At the EAM (force field) level, orthorhombic Ta2AlW6Ti3 (Imm2, #44) shows a bulk modulus K of 206 GPa.

According to PBEsol+DMFT, tetragonal NaBTiO4 (I-4, #82) has a calculated band gap E_g of 5.54 eV.